Calculated properties

Calculations on the (111) surface plane of BeAlB (F4̄3m, #216) with RPA, on RPBE's structures yield an adsorption energy of CO in the random phase approximation of -0.58 eV.
Calculations on the (130) surface plane of Ta₄MoFe (Cmmm, #65) with r2SCAN yield a specific surface energy of 3.07 J/m².